DFT results

According to PBE+D3(BJ), GeSe2 (#164) has a theoretical density of 5.743 g cm⁻³, a mean distance to the closest neighbouring atom of 2.573 Å, an a-axis lattice constant of 3.600 Å, a unit-cell parameter c of 5.941 Å and an average nearest-neighbor distance at the 6-coordinate Ge site of 2.573 Å. As measured, GeSe2 (layered, α-GeS2 type, P21/c) has a density of 4.39 g/cm³.
At the PBEsol level, Ti3NO3 (#166) shows a theoretical density of 4.576 g cm⁻³, a mean distance to the closest neighbouring atom of 1.928 Å, an a-axis lattice constant of 6.010 Å, a unit-cell parameter c of 14.31 Å and a mean first-shell distance ⟨R⟩ for the Ti site of 2.025 Å.
According to PBE, ZrHf2Si2N5 (#139) has a theoretical density of 8.700 g cm⁻³, a mean distance to the closest neighbouring atom of 2.051 Å, an a-axis lattice constant of 3.171 Å, a unit-cell parameter c of 21.81 Å and an average nearest-neighbor distance at the 6-coordinate Si site of 2.144 Å.
According to PBE+D3(BJ), ScB7N8 (#187) has a theoretical density of 2.446 g cm⁻³, a mean distance to the closest neighbouring atom of 1.552 Å, an a-axis lattice constant of 2.688 Å, a unit-cell parameter c of 25.25 Å and an average nearest-neighbor distance at the 3-coordinate Sc site of 1.552 Å.
According to PBE, B2 AlNi (#221) (+1% uniaxial strain along [110]) has a theoretical density of 5.842 g cm⁻³, a mean distance to the closest neighbouring atom of 2.502 Å, a shortest Ni–X distance (X in the first shell) of 2.502 Å, a d_max from Ni to its first coordination shell of 2.518 Å and a mean ε_trans of -0.250 %. In the lab, unstrained AlNi (Pm-3m) shows a density of 5.86 g/cm³.
According to r2SCAN+D3(BJ), ScB7P8 (Pmm2) has a theoretical density of 2.438 g cm⁻³, a mean distance to the closest neighbouring atom of 1.907 Å, an a-axis lattice constant of 3.290 Å, a length of lattice vector b of 13.72 Å, a unit-cell parameter c of 5.561 Å and an average nearest-neighbor distance at the 3-coordinate Sc site of 2.342 Å.
At the PBEsol level, Co3Au3Sn2 (Pmm2) shows a theoretical density of 13.30 g cm⁻³, a mean distance to the closest neighbouring atom of 2.628 Å, an a-axis lattice constant of 4.415 Å, a length of lattice vector b of 5.761 Å, a unit-cell parameter c of 4.935 Å and an average nearest-neighbor distance at the 12-coordinate Au site of 2.842 Å.
According to PBE, Co2CdO3 (#156) (remark: not the ground state) has a theoretical density of 5.856 g cm⁻³, a mean distance to the closest neighbouring atom of 1.991 Å, an a-axis lattice constant of 3.316 Å, a unit-cell parameter c of 8.286 Å and an average nearest-neighbor distance at the 4-coordinate Co site of 1.975 Å.
According to PBEsol, V2Se5 (#139) has a theoretical density of 3.540 g cm⁻³, a mean distance to the closest neighbouring atom of 2.299 Å, an a-axis lattice constant of 6.380 Å, a unit-cell parameter c of 11.45 Å and an average nearest-neighbor distance at the 2-coordinate Se site of 2.320 Å.
According to r2SCAN, zinc-blende CdS (F-43m) has a theoretical density of 4.740 g cm⁻³, a mean distance to the closest neighbouring atom of 2.543 Å, an a-axis lattice constant of 5.872 Å and an average nearest-neighbor distance at the 4-coordinate Cd site of 2.543 Å. In experiments on it, the density is 4.87 g/cm³ (hawleyite, calculated from X-ray cell) and a = 5.83 Å (cF8).
According to PBE, Ga3AlO6 (R-3) has a theoretical density of 5.650 g cm⁻³, a mean distance to the closest neighbouring atom of 1.924 Å, an a-axis lattice constant of 5.002 Å and a unit-cell parameter c of 27.04 Å.
According to PBEsol, Sn2ZnSrO6 (#146) has a theoretical density of 6.304 g cm⁻³, a mean distance to the closest neighbouring atom of 2.085 Å, an a-axis lattice constant of 5.483 Å, a unit-cell parameter c of 14.76 Å and an average nearest-neighbor distance at the 6-coordinate Sr site of 2.498 Å.
According to PBEsol, MoHfNa2O6 (#146) has a theoretical density of 5.807 g cm⁻³, a mean distance to the closest neighbouring atom of 2.019 Å, an a-axis lattice constant of 5.503 Å, a unit-cell parameter c of 13.62 Å and a mean first-shell distance ⟨R⟩ for the Na site of 2.485 Å.
At the PBEsol level, NiZn4 (Im-3m) shows a theoretical density of 6.612 g cm⁻³, a mean distance to the closest neighbouring atom of 2.355 Å, an a-axis lattice constant of 5.438 Å and an average nearest-neighbor distance at the 2-coordinate Zn site of 2.355 Å.
At the PBEsol level, WNbC2 (#187) shows a theoretical density of 10.11 g cm⁻³, a mean distance to the closest neighbouring atom of 2.098 Å, an a-axis lattice constant of 3.634 Å, a unit-cell parameter c of 4.322 Å and an average nearest-neighbor distance at the 4-coordinate Nb site of 2.114 Å.
At the PBEsol level, InSc2N3 (#164) shows a theoretical density of 5.859 g cm⁻³ and a mean distance to the closest neighbouring atom of 2.249 Å.